First-principles data

tetragonal Cu2LaSi2 (space group I4/mmm, No. 139), (111) surface orientation, in-plane transport direction orthogonal to [1-10], no grain boundaries, purely diffuse surface scattering by r2SCAN + a Boltzmann size-effect model (remark: not checked against measurements; its bulk resistivity comes from a calculation that missed its lab check) => square-wire resistivity at 295 K (5 nm wide) 37.4 μΩ cm, square-wire resistivity at 295 K (10 nm wide) 24.9 μΩ cm, square-wire resistivity at 295 K (20 nm wide) 18.4 μΩ cm
orthorhombic Au3Hf (space group Pmmn, No. 59), top surface (011), transport within that plane at right angles to [100], monocrystalline, completely diffuse boundary scattering, cell chosen with a < b by r2SCAN + a Boltzmann size-effect model (remark: not checked against measurements; its bulk resistivity comes from a calculation that missed its lab check) => square-wire resistivity at 295 K (5 nm wide) 53.5 μΩ cm, square-wire resistivity at 295 K (10 nm wide) 37.7 μΩ cm, square-wire resistivity at 295 K (20 nm wide) 29.7 μΩ cm
Ca2Pt2Cd (space group Immm), (100) top surface, current in that plane and perpendicular to [010], single crystal with fully diffuse surfaces by r2SCAN + a Boltzmann size-effect model (remark: not checked against measurements; its bulk resistivity comes from a calculation that missed its lab check) => square-wire resistivity at 295 K (5 nm wide) 49.2 μΩ cm, square-wire resistivity at 295 K (10 nm wide) 31.2 μΩ cm, square-wire resistivity at 295 K (20 nm wide) 22.0 μΩ cm
α-WB (space group I41/amd), (101) top surface, current in that plane and perpendicular to [010], single crystal with fully diffuse surfaces by r2SCAN + a Boltzmann size-effect model (remark: not checked against measurements; its bulk resistivity comes from a calculation that missed its lab check) => square-wire resistivity at 295 K (5 nm wide) 48.0 μΩ cm, square-wire resistivity at 295 K (10 nm wide) 32.9 μΩ cm, square-wire resistivity at 295 K (20 nm wide) 25.4 μΩ cm
orthorhombic Au2Ca (space group Imma, No. 74), (011) surface orientation, in-plane transport direction orthogonal to [100], no grain boundaries, purely diffuse surface scattering by r2SCAN + a Boltzmann size-effect model (remark: not checked against measurements; its bulk resistivity comes from a calculation that missed its lab check) => square-wire resistivity at 295 K (5 nm wide) 48.8 μΩ cm, square-wire resistivity at 295 K (10 nm wide) 32.1 μΩ cm, square-wire resistivity at 295 K (20 nm wide) 23.1 μΩ cm